Computed values

alpha-Al2O3 (space group R-3c), N on O's site next to Zn on Al's site, charge -1, spin 1/2, about C1 symmetry, nucleus: O with 3 Al at 1.81 to 1.91 Å and 1 Zn at 2.19 Å, 2.67 Å from the atom with the most spin
functional: HSE06
p contribution to the site's PAW-sphere spin magnetisation: 0.018 electrons

O-vacancy defect close to the Al₂O₃-on-In₀.₅Ga₀.₅As(001) interface (In₀.₅Ga₀.₅As termination: As), 1.8 Å into the amorphous Al2O3 from interface 1, the upper As-terminated (001) face of In0.5Ga0.5As against Al2O3, total charge +2, reaction: H in the O vacancy + H on a nearby anion → the vacancy + H2
functional: r2SCAN + harmonic transition-state theory
remark: one path at one site in one model; the H2 is bound to the site; the reactants have a lower arrangement; only H's modes are counted, with one too many at the saddle; no tunnelling; not checked against measurements
hydrogen/deuterium rate ratio of the forward reaction at 125 °C: 1.9
hydrogen/deuterium rate ratio of the forward reaction at 400 °C: 1.4

wurtzite-structure GaN containing 12.5 at.% magnesium and 4.17 at.% molybdenum relative to total cations, no applied stress, one quasirandom Ga₄₀Mg₆Mo₂N₄₈ supercell, lowest-energy route found for polarity inversion of 48 f.u., path unconstrained
functional: r2SCAN+rVV10
volume per cation at the transition state: 23.69 Å^3
axial ratio c/a at the transition state: 1.629
calculated bandgap energy (at the transition state): 1.1 eV

Ge_Ti-doped TiO₂ anatase (I41/amd) at 1.56% Ti-site occupancy (4.6×10^20 cm^-3), periodically doped with neutral impurities, r2SCAN cell parameters from before doping, excluding SOC
functional: LAK on r2SCAN geometries
remark: not checked against measurements
folding-corrected conduction band slope dE/dk relative to the undoped band's, at the energy one electron per dopant would fill up to: 0.98
unfolded conduction-band spectral weight at the Fermi level expected for one electron per dopant: 97 %
site-projected CB weight on Ge (at the filling level for 1 electron/dopant): 0.0 %
projection of the pristine host conduction band onto the atom the dopant replaces, at the Fermi energy assuming one electron per dopant: 1.5 %

reaction cod* + O* → cyclo[CCH₂CH₂CHCHCH₂CH₂CH]* + OH* on Ir(100), cod: 1,5-cyclooctadiene
functional: harmonic transition-state theory on RPBE//rev-vdW-DF2
log10 of the forward rate constant in s⁻¹ at 200 °C, per site at unit coverages: 4.9
log10 of the forward rate constant in s⁻¹ at 300 °C, per site at unit coverages: 6.3
log10 of the forward rate constant in s⁻¹ at 400 °C, per site at unit coverages: 7.2
log10 of the reverse rate coefficient in s⁻¹ per surface site at 300 °C, for unit coverages of the reacting species: 5.0

boron monoarsenide (BAs) (space group F4̄3m), (110) equi-biaxial tensile straining with free Poisson relaxation perpendicular to the plane
functional: r2SCAN
bond distance r_B–As (bond with the largest elongation, ε_biaxial = 10%): 2.279 Å
bond distance r_B–As (bond with the largest elongation, ε_biaxial = 12%): 2.328 Å
bond distance r_B–As (bond with the largest elongation, ε_biaxial = 14%): 2.379 Å
bond distance r_B–As (bond with the largest elongation, ε_biaxial = 16%): 2.435 Å
bond distance r_B–As (bond with the largest elongation, ε_biaxial = 18%): 2.493 Å
bond distance r_B–As (bond with the largest elongation, ε_biaxial = 20%): 2.558 Å

CoCl2(10-14), ligand transfer Cl* + CF3COOH → CF3COO* + HCl, which hands CF3COO to a top Co atom (originally bonded to 5 Cl), 1.49 nm² cell
functional: RPBE//r2SCAN+rVV10
remark: r2SCAN+rVV10 missed its lab check on barriers; a lower path may exist
activation energy from the adsorbed state: 1.05 eV
ETS − E_separated reactants: 0.90 eV
barrier for the reverse step, starting from the adsorbed products: 0.14 eV
overall activation energy with desorption included, taken as the largest climb from any state to a later one: 1.05 eV

2H-phase MoTe₂ (P63/mmc) with 2.08% S-for-Te substitution (dopant concentration 5.4×10²⁰ cm⁻³), layered bulk, periodic dopants (q = 0), undoped r2SCAN+rVV10 cell, w/o SOC
functional: r2SCAN on r2SCAN+rVV10 geometries
remark: not checked against measurements
calculated Eg (undoped host): 0.878 eV
calculated eigenvalue gap between occupied and empty bands of the doped system on the k-mesh used: 0.868 eV

rhodium film growth reaction RhF₆(g) + 3 Al(CH₃)₃(g) → Rh(s) + 3 Al(CH₃)F₂(g) + 6 CH₃(g)
functional: CCSD(T) with measured sublimation enthalpies
reaction enthalpy at 298 K: -9.03 eV

Sb_Si in Ti₅Si₃(0001) (Si/Ti-terminated, site depth 5.1 Å)
functional: rev-vdW-DF2
signed vertical distance of Sb above the clean slab's top atoms: -5.09 Å
deviation of the antimony atom from the regular lattice position: 0.05 Å
d_min(Sb–Ti): 2.65 Å
d_min(Sb–Si): 3.04 Å
Bader charge of the antimony atom: -1.36 e
greatest distance moved by a host atom: 0.17 Å

gas-phase protolysis TiCpCl3 + N2H4 → Ti(NH2NH)CpCl2 + HCl
functional: ωB97M-V//ωB97X-D3(BJ)
Eckart tunnelling correction κ for the highest-energy TS at 100 °C: 1
Eckart tunnelling correction κ for the highest-energy TS at 200 °C: 1
Eckart tunnelling correction κ for the highest-energy TS at 300 °C: 1
Eckart tunnelling correction κ for the highest-energy TS at 400 °C: 1

In-Ga-Zn oxide (amorphous, 1:3:6 metal atomic ratio), Zn atom (bonded to 4 O; 2.83 Å from the defect) at interstitial H (charge -1; as a hydroxyl; nearest metals Zn at 2.2 Å, Zn at 2.4 Å, Ga at 2.4 Å, Zn at 2.7 Å and Zn at 2.8 Å)
functional: r2SCAN
remark: not checked against measurements; a learned potential made the glass; metals trap two of the electrons, and in HSE06 such forms are almost never as stable as charge +1; includes a lasting rearrangement of the glass; without the cell's charged background, about 0.2 eV higher per unit of positive charge; with the core hole its sign may differ
Zn 1s binding energy shift in the initial-state approximation, relative to the Zn mean in the pristine film: 0.67 eV
change in the atom's initial-state Zn 1s binding energy on introducing the defect: 0.50 eV

an O vacancy near the interface of SiO2 on Si0.75Ge0.25(110) strained to Si, 0.3 Å into the amorphous SiO2 from interface 1, at a site bonded to 2 Si
functional: HSE06
remark: one site in one model
total spin magnetization in charge state -2: 0.00 μB
shortest Si···Si separation across the vacancy, charge state -2: 3.82 Å

single Mg atom adsorbed at a close-packed step of Au(100)
functional: r2SCAN+rVV10
remark: this method missed its lab check on metal adatoms
Ead at the lower side of the step edge (isolated-atom reference, negative = stable): -3.110 eV

F/NH-terminated a-Si₃N₄ (4.3 F/nm², 4.3 NH/nm²), etch step (*N)SiF3 + CHF3(g) → *N(CHF2) + SiF4(g) (CHF3 breaking the last Si-N back bond; once the site has reacted with 2 HF), surface Si with pre-reaction bonds to F of 1.57, 1.58 and 1.58 Å and to N of 1.67 Å, of which the 1.67 Å one breaks, lateral cell area 1.16 nm²
functional: transition-state theory on RPBE//r2SCAN+rVV10
remark: r2SCAN+rVV10 missed its lab check on barriers; its edge-sharing tetrahedra may be unusually reactive; one patch of a glass that a learned potential made; one site of one small amorphous model; the surface is metastable, as it has a lower form
log₁₀[r(1 Torr, 25 °C)/s⁻¹] for reaction from the gas phase (r per free site): -52.0
log₁₀[r(1 Torr, 250 °C)/s⁻¹] for reaction from the gas phase (r per free site): -29.4
log₁₀[r(1 Torr, 600 °C)/s⁻¹] for reaction from the gas phase (r per free site): -17.2

ordered Hf₀.₅Zr₀.₅O₂ (space group Pc), pair made of F on the O site and Sr on the Hf site (FO–SrHf), atomically ordered alloy, global-minimum geometry for each charge state q
functional: DD-r2SCAN
remark: not checked against measurements
(1-/3-) charge transition level above the VBM: 5.88 eV
dε(-1/-3)/dP, referenced to the VBM: 9 meV/GPa
rate of change with pressure of EC − ET for the (-1/-3) level: 5 meV/GPa

ordered PbZr₀.₅Ti₀.₅O₃ (space group R3m), Be on the Ti site (BeTi), chemical potentials referenced to the elemental phases
functional: HSE06
remark: a hybrid suits this metal reservoir poorly; not checked against measurements
formation energy for EF in the middle of the band gap: 3.98 eV
thermodynamically stable charge state at EF = E_VBM + Eg/2: -2 e
formation energy at the VBM for charge state 0: 6.88 eV
formation energy at the VBM for charge state -2: 7.90 eV

ZnTe:Cu (F-43m, [Cu] = 1.1×10²¹ cm⁻³, 6.25% of the Zn sublattice), periodically arranged neutral impurities, cell dimensions from r2SCAN+rVV10 for the undoped crystal, no spin-orbit interaction
functional: r2SCAN
remark: the same calculation in HSE06 missed its lab check
Burstein–Moss shift of the undoped host at the same hole concentration in the rigid-band approximation: 0.454 eV
rigid-band m*_opt of the dopant-free host at matched hole concentration: 0.543 m_0
unscreened plasmon energy of the undoped host at matched hole density in the rigid-band approximation (RBA): 1.68 eV

regular-density glassy SiO₂ (structure created by bond switching), reaction Si-O + HBr → Si-Br + H-O of one molecule with one Si-O bond, representative scissile bond of 1.6 Å, attacked Si center 4-fold coordinated by O, departing O 2-fold by Si with a bond angle of 155°
functional: r2SCAN+rVV10
remark: the glass is a bond-switching model
zero-point shift in the energy of the molecular precursor state at the bond (free gas and empty glass as reference): 0.06 eV

vanadium aluminium carbide (V₂AlC) (space group P6₃/mmc), Ca diffusing by the vacancy mechanism, substitutional on the Al site, paired with V_Al
functional: RPBE on r2SCAN geometries
remark: the same calculation in r2SCAN missed its lab check; an upper bound
Ea for diffusion at constant cv: 0.56 eV

amorphous gallium zinc oxide with an atomic Ga:Zn ratio of 1:5, O atom (bonded to 1 Ga and 3 Zn at 1.88 to 2.12 Å), non-defective cell, melt-quench realization 5
functional: LAK on r2SCAN geometries
remark: such values missed their lab check; a learned potential made the glass
¹⁷O quadrupole coupling constant (C_Q): 1.73 MHz

aluminium arsenide (AlAs) (space group F4̄3m), struck As lattice atom, 144-atom simulation box at 0 K, one trajectory at recoil energy 29.7 eV, 4 bonded Al neighbours, knock-on along [-0.2 -1 -0.57] at 29° to the direction towards one of them, Al atom 2.1 Å forward along the recoil axis and 1.2 Å off it
functional: r2SCAN molecular dynamics
potential energy increase ΔU with respect to the ideal lattice after 6.49 fs: 2.13 eV
potential energy increase ΔU with respect to the ideal lattice after 7.82 fs: 3.13 eV
potential energy increase ΔU with respect to the ideal lattice after 12.03 fs: 6.42 eV
potential energy increase ΔU with respect to the ideal lattice after 18.39 fs: 6.77 eV
potential energy increase ΔU with respect to the ideal lattice after 27.73 fs: 7.99 eV
potential energy increase ΔU with respect to the ideal lattice after 40.52 fs: 11.75 eV

bilayer of GaSe-type GaInTe2 (Te-Ga-In-Te from the bottom) sliding from AbbA BaaB to AbbA CbbC stacking, site order: bottom to top, uppercase = anion
functional: r2SCAN+rVV10
remark: not checked against measurements
magnitude of the electrostatic potential step across a lone GaSe-type GaInTe2 layer on this lattice: 0.125 V
change in electrostatic potential difference across the slab (vacuum above minus vacuum below): -18.6 mV
switchable 2D polarisation (half the magnitude of the change in vertical dipole per unit area): 0.082 pC/m
interlayer binding energy (in AbbA BaaB stacking): 14.42 meV/Å²
per-cell sliding energy barrier out of AbbA BaaB stacking: 20.04 meV per unit cell
sliding barrier per area (out of AbbA BaaB stacking): 1.327 meV/Å²

loss of Cl from Al(CH₃CH(CH₂)CH₃)Cl* forming Al(CH₃CH(CH₂)CH₃)* and Cl* over NiAl(100) (Al-terminated)
functional: harmonic transition-state theory on optB88-vdW//rev-vdW-DF2
remark: the same calculation in rev-vdW-DF2 missed its lab check on barriers
log10 k_fwd (s⁻¹) at 200 °C: 11.8
log10 k_fwd (s⁻¹) at 300 °C: 11.9
log10 k_fwd (s⁻¹) at 400 °C: 12.0
log10 of the reverse rate coefficient in s⁻¹ per surface site at 300 °C, for unit coverages of the reacting species: 7.3

Al2SbAs (space group P-4m2), Mg on Al's site, an ordered alloy
functional: r2SCAN+rVV10
remark: this charge state isn't settled
nearest-neighbour distance dNN of Mg (neighbour: As), charge 0: 2.56 Å
Mg displacement from the ideal lattice site, charge state 0: 0.17 Å

elementary step AlI₃* → AlI₂* + I* on the Al termination of Al₃Ti(110) at 15.0 nm⁻² F precoverage, surface cell area 1.4 nm²
functional: harmonic transition-state theory on rev-vdW-DF2
remark: this method missed its lab check on clean surfaces' barriers; the surface itself rearranges; it may split as it lands; the layer has a lower arrangement that the search missed; the layer rearranges into a higher form than its reference, and a lower one may exist; may include a further rebuilding of the surface; only an estimate, as no saddle converged; may be too fast, as any rise to the separated fragments isn't counted
log10 k_fwd (s⁻¹) at 200 °C: -1.5
log10 k_fwd (s⁻¹) at 300 °C: 0.9
log10 k_fwd (s⁻¹) at 400 °C: 2.6

borophosphosilicate glass with three B and two P to 14 Si (modelled as Si28B6P4O75), reaction P-O + HCl → P-Cl + H-O of one molecule with one P-O bond, at one 1.56 Å bond picked as typical, with the attacked P bonded to 4 O, and the leaving O to 1 P and 1 Si at an angle of 147° to the bond, at the transition state
functional: r2SCAN+rVV10
remark: the glass is a bond-switching model
P–O distance for the scissile bond (attacked to departing atom): 1.99 Å
P–Cl distance (attacked atom to the molecule's Cl): 2.46 Å
internuclear distance r from the transferred H to the Cl of the attacking molecule: 1.81 Å
distance between the leaving O and the transferred H: 1.02 Å

Ti diffusion within the Σ5 symmetric tilt grain boundary with (210) boundary plane and [001] tilt axis in fcc Cu
functional: r2SCAN
remark: this method missed its lab check
activation energy for diffusion along [001] (including any defect formation energy): 1.03 eV
activation energy for diffusion along [12̄0] (including any defect formation energy): 1.55 eV

amorphous gallium zinc oxide with an atomic Ga:Zn ratio of 1:2, O atom (bonded to 3 Zn; 3.10 Å from the defect) at an O vacancy (charge 0; the missing O was bonded to 1 Ga and 3 Zn; nearest metals Zn at 1.4 Å, Zn at 1.8 Å, Zn at 1.8 Å, Ga at 3.2 Å and Zn at 3.2 Å)
functional: r2SCAN
remark: not checked against measurements; a learned potential made the glass; includes a lasting rearrangement of the glass; with the core hole its sign may differ
O 1s binding energy shift in the initial-state approximation, relative to the O mean in the pristine film: -0.42 eV
change in the atom's initial-state O 1s binding energy on introducing the defect: 0.07 eV

In-Ga-Zn oxide (amorphous, 1:3:2 metal atomic ratio), O atom (bonded to 3 Ga; 2.74 Å from the defect) at interstitial H (charge -1; as a hydroxyl; nearest metals Ga at 2.4 Å, Ga at 2.7 Å, Ga at 2.7 Å, Zn at 2.7 Å and Zn at 2.7 Å)
functional: HSE06 on r2SCAN geometries
remark: such values missed their lab check; a learned potential made the glass; metals trap two of the electrons, and in HSE06 such forms are almost never as stable as charge +1; includes a lasting rearrangement of the glass
¹⁷O quadrupole coupling constant (C_Q): 6.53 MHz

single Cl adatom on the Re(0001) surface
functional: RPBE
remark: the same calculation in r2SCAN+rVV10 missed its lab check on barriers
ΔE_hop, easy direction: 0.191 eV

reaction Ti(CH3)2(NH3)Cp2* → Ti(CH3)2Cp2* + NH3* on N/Ti-terminated TiN(100)
functional: harmonic transition-state theory on rev-vdW-DF2
remark: this method missed its lab check on barriers
log10 k_fwd (s⁻¹) at 200 °C: 6.0
log10 k_fwd (s⁻¹) at 300 °C: 7.2
log10 k_fwd (s⁻¹) at 400 °C: 8.0
log10 of the reverse rate coefficient in s⁻¹ per surface site at 300 °C, for unit coverages of the reacting species: 0.0